formula & system & method & remark & result \\
\hline
otherwise clean GaAs(110) & reaction Ga(C2H5)2* → GaC2H5* + H* + C2H4(g) (β-hydride elimination; the group's β H atom goes to a surface Ga atom that is three or more bonds from its site) at two bonded surface atoms (Ga-H and As-Ga(C2H5)2), 1.35 nm² cell & r²SCAN+rVV10 & not checked against measurements & energy of reaction to the separated products 1.45 eV; surface reaction energy excluding product desorption 0.81 eV; desorption energy of the gaseous product 0.64 eV \\
reaction of adsorbed ZrCl$_{4}$ with adsorbed AlH$_{2}$ to adsorbed AlH$_{2}$Cl and adsorbed ZrCl$_{3}$ on Al-terminated D0₂₃-ZrAl$_{3}$(110) & - & rev-vdW-DF2 & this method puts whole depositions too far uphill & reaction energy with each species adsorbed separately 0.33 eV \\
the reaction HCHO* → CH2* + O* on Al/Cu-terminated η2-CuAl(001) (axes b < c < a) & - & r²SCAN+rVV10//rev-vdW-DF2 & not checked against measurements & reaction energy with each species adsorbed separately -0.66 eV \\
β-Si$_{3}$N$_{4}$(0001) surface with 6.0 NH$_{2}$ groups and 6.0 NH groups per nm² & etch step (*N)SiF3 + HCl(g) + NH3(g) → *NH + NH3(g) + SiClF3(g) (HCl breaking the last Si-N back bond, with NH3 as the proton's relay; once the site has reacted with 2 HF), simulation box with 1.50 nm² in-plane area & HSE06-D3(BJ)//r²SCAN+rVV10 with a ωB97M-V cluster correction & not checked against measurements & overall reaction energy (isolated reactants to isolated products) -0.09 eV; energy change on forming the adsorbed products from the separated reactants -1.42 eV; energy to remove the two co-adsorbed product molecules to the gas phase 1.34 eV \\